With r2SCAN, we obtain for the (010) surface of K2Cd3SnP4 [Cm] (4.3 Å film) a theoretical direct gap Eg,dir of 1.264 eV. With r2SCAN, we obtain for the Sc₅Ni₄Zn(101) surface [#123] (film thickness 12.4 Å) (remark: doubtful) a near-Fermi-level density of states (DOS, window half-width ≈ 0.2 eV) of 0.742 states/eV per atom. Calculations on a slab model of the (101̄1) surface of magnesium diboride (MgB₂) (thickness ≈ 11 Å, Al substituted for the outermost Mg) with r2SCAN yield a workfunction of 4.35 eV. With r2SCAN, we obtain for the (010) surface of hafnium(IV) oxide (HfO₂) [#31] (film thickness 10.2 Å) a theoretical bandgap of 4.26 eV. Measurements on bulk HfO2 (phase not stated) find a band gap of 6.07 eV. Calculations on Ta₁₁Ru [#71] with SevenNet-0 (machine-learned potential) (remark: without LO-TO splitting) yield an ω_max(Γ) of 121 cm^-1. Calculations on the (0001) surface of Mn [R-3m] (9.9 Å film) with r2SCAN yield a near-Fermi-level density of states (DOS, window half-width ≈ 0.2 eV) of 1.212 states/eV per atom. Calculations on Hf6Ta2Si2GeC [C2] with PBEsol yield a formation energy from the elements of -0.52 eV per atom. With AM05, we obtain for the Mn₂AlSi(100) surface [#139] (film thickness 5.6 Å) a near-Fermi-level density of states (DOS, window half-width ≈ 0.2 eV) of 0.681 states/eV per atom, a spin polarisation of the electronic states near the Fermi level of -8.76 % and a largest on-site spin moment of 3.145 μB. With HSE06, we obtain for a slab model of the (101) surface of HfPt₂ (film thickness ca. 13 Å, Miller indices {301} referred to the underlying tetragonal lattice) a near-Fermi-level density of states (DOS, window half-width ≈ 0.2 eV) of 0.324 states/eV per atom. Calculations on the chalcopyrite AISe(110) surface (film thickness 6.4 Å) with r2SCAN yield an IP of 5.90 eV. With r2SCAN, we obtain for the (100) surface of Hf4NbC5 [I4/m] (7.2 Å film) an average nearest-neighbour interatomic distance of 2.167 Å, a film thickness measured between the outermost atomic centers of 6.558 Å and a minimum interatomic distance of 2.066 Å. Calculations on a neutral I vacancy in Rb3OI [P63/mmc] (30-atom cell) with WC (remark: doubtful: the moment doesn't fit the electron count, so bands are partly filled on this k-mesh) yield a total magnetic moment per cell of 0.750 μB and a largest on-site spin moment of 0.003 μB. With r2SCAN, we obtain for La₃Ru₂ [#167] an a of 7.267 Å and a unit-cell edge length c of 18.78 Å. Calculations on a slab model of the (110) surface of Cu₈Sb (thickness ≈ 11 Å, Au substituted for the outermost Cu) with LDA (VWN) (remark: doubtful) yield a near-Fermi-level density of states (DOS, window half-width ≈ 0.2 eV) of 0.331 states/eV per atom. With PBEsol+D3(BJ), we obtain for the ordered Mg₀.₅Zn₀.₅Te(110) surface [#122] (film thickness 20.0 Å) (remark: doubtful: it includes the strain energy of another functional's geometry) a specific surface energy of 0.61 J/m². With PBEsol, we obtain for a Pd substitutional on Co (Pd(Co)) in Co₂ZnGe [#123] (on 1 of 16 sublattice sites) a substitutional energy of -0.07 eV.